| Formula | System | Theory | Remark | Ionization energy [eV] |
|---|---|---|---|---|
| Mo2S6W | atomically thin sheet | TASK | - | 5.97 |
| chromium(III) oxychloride (CrOCl) | atomically thin sheet | HSE06 | - | 7.66 |
| titanium(III) chloride (TiCl3) | atomically thin sheet, uniaxially strained by +1% along a shortest lattice vector | PBEsol | doubtful | 5.11 |
| HfSn2Se6 | sheet | PBEsol | - | 5.82 |
| zinc dichloride (ZnCl2) | atomically thin sheet, under an in-plane biaxial strain of -0.75% | PBEsol+U | - | 7.78 |
| C3NH5Br | sheet | SCAN | - | 6.91 |
| SeTeW | atomically thin sheet | r2SCAN | doubtful | 4.75 |
| Bi2O2ClBr | sheet, -2% biaxial strain in its plane | LDA | - | 7.51 |
| tin monoselenide (SnSe) | atomically thin sheet | PBEsol | - | 4.17 |
| indium monoselenide (InSe) | atomically thin sheet, uniaxially strained by -0.8% along a shortest lattice vector | vdW-DF-C09 | - | 5.89 |
| ordered InSe0.5S0.5 | atomically thin sheet | r2SCAN | doubtful | 6.33 |
| ordered Hf0.75Ti0.25S2 | atomically thin sheet, under an in-plane biaxial strain of -3% | r2SCAN | - | 6.30 |
| gadolinium(III) iodide (GdI3) | atomically thin sheet | PBEsol | - | 5.79 |
| AmIO | atomically thin sheet | PBEsol+U | - | 6.16 |
| ordered SnSe0.5Te0.5 | atomically thin sheet | LDA | - | 4.08 |
| SSb4SeTe4 | atomically thin sheet, uniaxially strained by +2% along a shortest lattice vector | PBEsol | doubtful | 4.96 |
| ordered GeSe0.5Te0.5 | atomically thin sheet | r2SCAN | doubtful | 4.08 |
| Sn2SSe3 | sheet | r2SCAN | doubtful | 6.49 |
| ordered SnS0.5Se0.5 | atomically thin sheet, under an in-plane biaxial strain of +2.25% | PBE0@PBE | - | 5.00 |
| HfSe8Ti2Zr | atomically thin sheet, +1% in-plane uniaxial strain perpendicular to the shortest lattice vector, other dimensions fixed | TASK | - | 5.72 |
| Bi2Ge2Se5 | atomically thin sheet, under an in-plane biaxial strain of -0.5% | PBEsol | - | 5.40 |
| ordered W0.5Mo0.5O3 | atomically thin sheet | LDA+U | doubtful | 9.02 |
| Sn2GeSe6 | sheet, -0.5% biaxial strain in its plane | PBEsol | - | 5.73 |
| BiSb3SeTe5 | atomically thin sheet | LDA | doubtful | 5.32 |